When Nb3MnFe8 (R3m, no. 160) is calculated with DFT (r2SCAN), the electric field gradient Vzz at Mn is 0.23 ×10²¹ V/m², the Mn-site field-gradient asymmetry parameter is 0.00, the magnitude of e²qQ/h at the Mn site is 1.83 MHz and the highest zero-field quadrupole resonance frequency of the Mn nuclei is 0.550 MHz. We ran DFT (r2SCAN) on HfCrFe (Imma) and found that its partial DOS of Hf 5d states at EF per eV and Hf atom is 0.53, its partial DOS of Cr 3d states at EF per eV and Cr atom is 0.69 and its partial DOS of Fe 3d states at EF per eV and Fe atom is 0.48. When Y3Si2 (Immm, no. 71) is calculated with DFT (r2SCAN), the magnetization is 0.075 T and the spin polarization ratio at the Fermi level is 29 %. When Sr4N2HI (R-3m, no. 166) is calculated with DFT (r2SCAN), the Sr–N nearest-neighbor distance is 2.63 Å, the Sr–H nearest-neighbor distance is 2.87 Å and the Sr–I nearest-neighbor distance is 3.44 Å. When Ta5W4Fe (P4/mmm, no. 123) is calculated with DFT (r2SCAN), the partial DOS of Ta 5d states at EF per eV and Ta atom is 0.40, the partial DOS of W 5d states at EF per eV and W atom is 0.57 and the partial DOS of Fe 3d states at EF per eV and Fe atom is 0.48. When Cu3AuS2 (P1) is calculated with r2SCAN with spin–orbit coupling, the spin splitting of the valence band is 0.00 meV, the spin-splitting parameter α of the valence band is 0.10 eV Å, the energy separation of the spin-split conduction bands is 8 meV and the spin-splitting parameter α of the conduction band is 0.25 eV Å. When UPdGa (P-62m) is calculated with DFT (r2SCAN), the density is 11.5 g/cm^3. We ran DFT (r2SCAN) on RaSrMn2O6 (P6_3/mmc, no. 194) and found that its mean local plus induced spin moment per Mn atom is 2.89 Bohr magnetons. When Mg2ZnN2 (I4/mmm, no. 139) is calculated with DFT (r2SCAN), the me* is 0.44 mₑ. When Ba6RhAgAu (P-31c) is calculated with DFT (r2SCAN), the ρλ product along the least favorable axis is 46.5 ×10⁻¹⁶ Ω m². When CsBBr3 (Pnnm) is calculated with r2SCAN+rVV10, the E_f is -1.19 eV per atom. When BaMoCl6 (R-3, no. 148) is calculated with r2SCAN+U+rVV10, the net spin moment is 0.25 Bohr magnetons per atom. We ran hybrid DFT (HSE06) on Rb2NaCrOF5 (Fmm2, no. 42) and found that its maximum magnitude of the atomic-sphere moment μ(Cr) is 1.69 Bohr magnetons and its maximum magnitude of the atomic-sphere moment μ(O) is 0.20 Bohr magnetons. We ran r2SCAN+rVV10 on NaCmTe2 (R-3m, no. 166) and found that its hole effective mass in the ab plane is 0.48 mₑ and its hole effective mass along c is 2.1 mₑ. When Tl2EuCl8 (P2/c, no. 13) is calculated with r2SCAN+rVV10, the free-carrier plasma frequency is 0.61 eV, the rms Fermi velocity ⟨v_F²⟩^(1/2) is 0.99 ×10⁵ m/s, the ρλ is 207 ×10⁻¹⁶ Ω m², the lowest Drude plasma frequency is 0.35 eV, the Drude plasma energy (maximum over directions) is 0.79 eV and the ρλ along the most favorable axis is 157 ×10⁻¹⁶ Ω m². When KScGeS4 (P2_1/m, no. 11) is calculated with r2SCAN+rVV10, the Ge–S nearest-neighbor distance is 2.17 Å, the Sc–S nearest-neighbor distance is 2.56 Å and the K–S nearest-neighbor distance is 3.02 Å. We ran r2SCAN+rVV10 shifted to the HSE06 gap on RhI2Cl (C2/m) and found that its theoretical onset energy in excess of the band gap Eg is 0.47 eV, its lowest photon energy with direct absorption coefficient α_dir ≥ 10 μm⁻¹ is 2.59 eV, its 589 nm absorption coefficient due to k-conserving transitions is 0.00 per μm and its theoretical maximum power conversion efficiency of a 0.5 μm thick solar cell from direct absorption is 12.4 %. When Zr2Ni9Sb (P4/mmm, no. 123) is calculated with DFT (r2SCAN), the NN Ni–Ni separation is 2.61 Å, the Ni–Sb nearest-neighbor distance is 2.61 Å and the Zr–Ni nearest-neighbor distance is 2.62 Å. We ran DFT (r2SCAN) on Pd3Zn2Al2 (R-3m, no. 166) and found that its ε1 at 633 nm is -17 and its imaginary relative permittivity (2nk) at 633 nm is 12. When Y2HfZn6 (P6/mmm, no. 191) is calculated with DFT (r2SCAN), the absorptive part of the interband relative permittivity at 0.5 eV is 65, the absorptive part of the interband relative permittivity at 0.75 eV is 34, the absorptive part of the interband relative permittivity at 1 eV is 20, the absorptive part of the interband relative permittivity at 1.25 eV is 23, the absorptive part of the interband relative permittivity at 1.5 eV is 23 and the absorptive part of the interband relative permittivity at 2 eV is 12. We ran DFT (r2SCAN) on Mg3RhPt2 (P4/mmm, no. 123) and found that its DOS at the Fermi level is 0.26 per eV per atom. We ran r2SCAN with spin–orbit coupling on CsRbNaAs (P6_3mc, no. 186) and found that its spin splitting of the valence band is 0.00 meV and its energy separation of the spin-split conduction bands is 0.00 meV. When InSbS2 (R-3m, no. 166) is calculated with r2SCAN+rVV10, the DOS at the Fermi level is 0.15 per eV per atom. We ran DFT (r2SCAN) on Mg2RhSn (P6_3/mmc, no. 194) and found that its avg. Bader charge (Mg) is 1.52 e, its avg. Bader charge (Rh) is -2.60 e and its avg. Bader charge (Sn) is -0.44 e.